Simulation summary

[PBEsol+DMFT] ruthenium dioxide [No. 205]: largest lasting moment of a d shell in the paramagnet = 0.527 μB, largest instantaneous moment of a d shell = 1.675 μB
[BEEF-vdW] Au5Co2Fe2Ni3 [No. 8] (remark: doubtful: it includes the strain energy of another functional's geometry): energy of mixing from FeCoNi4 and FeCoAu4 in the Amm2 structure = 54.30 meV/atom
[HSE] W3Pt [Pm-3n]: computed band gap = 0.0 eV
[HSE] MgCdHg2Te4 [R3m]: lattice constant a = 4.630 Å, lattice constant c = 45.18 Å, density = 6.226 g/cm³, mean distance to the nearest neighbour = 2.825 Å, shortest distance between two atoms = 2.804 Å